Ag4PdMg5, (101) thin film, about 13 Å thick ({510} on the underlying cubic axes), with Cu for the outermost Ag / DFT (PBEsol) / theoretical energy gap 0.00 eV
FeLa2LiO6 (R-3) / PBEsol+DMFT (remark: not the ground state) / long-time d-shell moment in the paramagnet (maximum over sites) 2.836 μB / largest equal-time local magnetic moment of any d shell 3.105 μB
Zn8S3Se5 (R3m) / DFT (r2SCAN) / theoretical largest energy gap near the Fermi level 1.934 eV / theoretical E_gap (HOMO-LUMO) 1.934 eV
CuBaAs (P-6m2) / DFT (PBEsol) / DOS near E_F (about ±0.4 eV) 0.390 states/eV per atom / VRH shear modulus G 37.40 GPa / E_Hill 92.75 GPa / stiffness matrix element C11 123.8 GPa / stiffness matrix element C12 39.78 GPa / stiffness matrix element C13 28.17 GPa
Pd2CrO6 (C2/m), 2D sheet, 2 layers / hybrid DFT (HSE06) / theoretical energy gap 0.00 eV
Tl3Ca (Pm-3m), neutral point defect v_Tl, 32-atom cell / hybrid DFT (HSE06) (remark: doubtful) / DOS near E_F (about ±0.4 eV) 0.520 states/eV per atom
Al3B5N5P3 (Cm), 2D sheet, 2 layers / rVV10 / harmonic mean of the directional hole effective masses 0.336 m0
GaCuPt4 (100) surface (C2/m), 11.0 Å film / DFT (PBEsol) / specific surface energy 1.98 J m-2
BaRh2Ga5 (C2/m) / DFT (r2SCAN) / DOS near E_F (about ±0.4 eV) 0.433 states/eV per atom
VScB4 (11-20) surface (P6/mmm), 7.6 Å film / DFT (r2SCAN) / specific surface energy 3.38 J m-2
Co5Ag3 (P2/m), neutral C interstitial, 32-atom cell / DFT (PBEsol) / largest host-atom relaxation distance 0.198 Å
CuCo2Ge2 (P2/c), Ni substituting for Co (11-fold site), 1 in 12 / MACE-MPA-0 (machine-learned potential) / substitution energy -0.22 eV
InAu3Mg4 (10-10) surface (R-3m), 6.8 Å film / DFT (PBEsol) (remark: doubtful: the cells may differ in a second way, such as a distortion that only some of them made, so their differences needn't come from the stated change) / DOS near E_F (about ±0.2 eV) 0.380 states/eV per atom
Ti5Ge3 (Fmmm) / MS-PBEl / DOS near E_F (about ±0.4 eV) 0.999 states/eV per atom
Pd2SeTe3 (P21) / MS-PBEl / theoretical energy gap 0.00 eV
CrSnAgSe3 (010) surface (Cmcm), 14.4 Å film / PET-OMat-S (machine-learned potential) / specific surface energy 0.16 J m-2
MnCaCsCl6 (C2), neutral point defect Cl_i, 27-atom cell / hybrid DFT (HSE06) (remark: doubtful) / theoretical largest energy gap near the Fermi level 1.420 eV
WGe2 (I4/mmm), (101) surface, 9.2 Å film / DFT (PBEsol) / WF 4.81 eV
TiHfSe2Te2 (Cm), 2D sheet, 3 layers / r2SCAN+rVV10 / DOS near E_F (about ±0.2 eV) 0.205 states/eV per atom
Ti10Ge3Si3 (Amm2), neutral Ge-on-Ti antisite (next to 3 Ge, 3 Si and 2 Ti), 32-atom cell, from the pure elements / PET-MAD-S 1.6 (machine-learned potential) / formation energy E_f 2.20 eV
Co2TaTi (P4/mmm) / DFT (PBEsol) / Debye temperature (elastic) 381.6 K
Al2Co3Mo (101) surface (P4/mmm), 7.9 Å film / DFT (PBEsol) / WF 4.25 eV
FeSrBa2O6 (I4/m) / DFT (r2SCAN) (remark: doubtful) / magnetization M 0.40 μB per atom
Ni4AuAl3 (P4/mmm), Zn substituting for Al (site 1 of 3), 1 in 12 / DFT (PBEsol) / substitution energy 0.83 eV